Calculations on Cu2CdSnS2TeSe in P1 with DFT (LDA) (remark: doubtful: it includes the strain energy of another functional's geometry) yield a ΔH_mix relative to Cu2CdSnS2Se2 (C2) and Cu2CdSnS2Te2 (C2) of 6.211 meV atom⁻¹.